Calculated properties

We ran r2SCAN on an O atom (bonded to 2 In and 2 Zn; 2.66 Å from the defect) at interstitial H (charge -1; as a hydroxyl; nearest metals Zn at 2.6 Å, In at 2.7 Å, In at 2.7 Å, In at 2.7 Å and In at 2.9 Å) in amorphous InGaZnO4 (cooled at 270 K/ps) (remark: such values missed their lab check; a learned potential made the glass; it may ionize in a larger cell; metals trap two of the electrons, and in HSE06 such forms are almost never as stable as charge +1) and found that its ¹⁷O quadrupole coupling C_Q (eQV_zz/h) is -0.95 MHz and its η_Q is 0.63.